DFT results

* c-Si, $\mathrm{Sn_{Si}}$–$\mathrm{N_{i}}$ center, charge 0, spin 1/2, about Cs symmetry, nucleus: Si with 4 Si at 2.29 to 2.36 Å, 2.29 Å from the atom with the most spin, mean of 2 alike: HSE06 hybrid DFT (remark: sensitive to the k-mesh; the isotropic part lacks core polarization) smallest-magnitude principal value of the ²⁹Si hyperfine tensor -12.2 MHz, ²⁹Si hyperfine parameter A$_2$ (principal values ordered by magnitude) -13.2 MHz, silicon-29 hyperfine interaction along the principal axis of strongest coupling -16.7 MHz